[DFT-HSE06] triclinic Tl4Zr3O12 [P-1]: calculated band gap = 2.6 eV
[r²SCAN+rVV10] orthorhombic Sr3BSbN2 [P212121], neutral vacant N site (Va_N): change of the net moment by a vacancy = 1 μB
[DFT-r2SCAN] orthorhombic Ba2Ge [Pnma]: net magnetic moment = 0.0 μB per atom
[DFT-r2SCAN] trigonal Sc(SH)S [P3m1]: net magnetic moment = 0.0 μB per atom